SnGeTe (P21/m) by HSE12s+SOC (remark: doubtful: it includes the strain energy of another functional's geometry) -> formation energy referenced to the Cmcm phases of Sn2Te and Ge2Te 78.76 meV per atom